Compound  Space group  Theory  Result
GaI3  P21/c  r2SCAN+rVV10  Ga–I nearest-neighbor distance 2.49 Å
rubidium cerium actinium oxide (Rb3CeAc2O6)  C2/m  r2SCAN+U  Ce–O nearest-neighbor distance 2.45 Å; Ac–O nearest-neighbor distance 2.55 Å; Rb–O nearest-neighbor distance 2.97 Å
KV2O4(SeO3)  Pnma  r2SCAN+U  V–O nearest-neighbor distance 1.61 Å; Se–O nearest-neighbor distance 1.69 Å; K–O nearest-neighbor distance 2.72 Å
ordered HfI1.5Br1.5  P-62m  r2SCAN+rVV10  Hf–Br nearest-neighbor distance 2.70 Å; Hf–I nearest-neighbor distance 2.86 Å
lithium protactinium oxide (Li5PaO5)  C2/m  DFT-r2SCAN  Li–O nearest-neighbor distance 1.90 Å; Pa–O nearest-neighbor distance 2.12 Å
La2Cu3AuSn4 intermetallic  P-4m2  DFT-r2SCAN  Cu–Sn nearest-neighbor distance 2.53 Å; Au–Sn nearest-neighbor distance 2.70 Å; La–Sn nearest-neighbor distance 3.43 Å
La6As3P2Te  C2/m  r2SCAN+rVV10  La–As nearest-neighbor distance 2.99 Å; La–P nearest-neighbor distance 3.04 Å; La–Te nearest-neighbor distance 3.19 Å
V3Ir5 intermetallic  Cmmm  DFT-r2SCAN  V–Ir nearest-neighbor distance 2.62 Å
Ca4PdPt2 intermetallic  R-3m  DFT-r2SCAN  Ca–Pt nearest-neighbor distance 2.99 Å; Ca–Pd nearest-neighbor distance 3.01 Å
GdPdPtIn intermetallic  P63mc  DFT-r2SCAN  Pt–In nearest-neighbor distance 2.75 Å; Pd–In nearest-neighbor distance 2.76 Å; Gd–Pt nearest-neighbor distance 3.02 Å
YMg5In6 intermetallic  Immm  DFT-r2SCAN  Mg–In nearest-neighbor distance 3.10 Å; Y–In nearest-neighbor distance 3.20 Å
La3Ir2Ge3  Cmcm  DFT-r2SCAN  Ir–Ge nearest-neighbor distance 2.50 Å; La–Ge nearest-neighbor distance 3.12 Å
Ru2Zn3Sn2 intermetallic  Pnma  DFT-r2SCAN  smallest zinc–zinc separation d_min 2.41 Å; Ru–Sn nearest-neighbor distance 2.59 Å; Ru–Zn nearest-neighbor distance 2.59 Å
HfPd4Au5 intermetallic  P-1  DFT-r2SCAN  Hf–Pd nearest-neighbor distance 2.76 Å; Pd–Au nearest-neighbor distance 2.81 Å; smallest gold–gold separation d_min 2.84 Å
Zr4MoPd3  P4/mmm  DFT-r2SCAN  Zr–Mo nearest-neighbor distance 2.84 Å; Zr–Pd nearest-neighbor distance 2.89 Å
ordered CaNi2Sb1.5As0.5  P-4m2  DFT-r2SCAN  Ni–As nearest-neighbor distance 2.47 Å; Ni–Sb nearest-neighbor distance 2.47 Å; Ca–Sb nearest-neighbor distance 3.29 Å
VW2Cr3  P4/mmm  DFT-r2SCAN  V–Cr nearest-neighbor distance 2.57 Å; W–Cr nearest-neighbor distance 2.59 Å
strontium aluminum germanide (Sr3Al2Ge4)  C2/m  DFT-r2SCAN  Al–Ge nearest-neighbor distance 2.47 Å; Sr–Ge nearest-neighbor distance 3.26 Å
cesium rubidium lead fluoride (CsRb2Pb2F7)  C2/m  DFT-r2SCAN  Pb–F nearest-neighbor distance 2.32 Å; Rb–F nearest-neighbor distance 2.67 Å; Cs–F nearest-neighbor distance 3.25 Å
Ba2Ag2TeSe2  C2/m  r2SCAN+rVV10  Ag–Se nearest-neighbor distance 2.67 Å; Ag–Te nearest-neighbor distance 2.85 Å; Ba–Se nearest-neighbor distance 3.20 Å
ScHfRuIr intermetallic  F-43m  DFT-r2SCAN  Hf–Ru nearest-neighbor distance 2.79 Å; Sc–Ir nearest-neighbor distance 2.79 Å; Sc–Ru nearest-neighbor distance 2.79 Å
Ag4Zn2Al3  C2/m  DFT-r2SCAN  Ag–Al nearest-neighbor distance 2.60 Å; Ag–Zn nearest-neighbor distance 2.76 Å
Eu5(PO4)3Cl  P63/m  DFT-r2SCAN  P–O nearest-neighbor distance 1.54 Å; Eu–O nearest-neighbor distance 2.43 Å; Eu–Cl nearest-neighbor distance 3.05 Å
cesium cadmium arsenide (CsCd4As3)  R-3m  r2SCAN+rVV10  Cd–As nearest-neighbor distance 2.65 Å; Cs–As nearest-neighbor distance 3.65 Å